ordered YGa1.5Al0.5 (Fmmm) by r2SCAN -> resistivity times mean free path along worst axis 21.4 ×10⁻¹⁶ Ω m²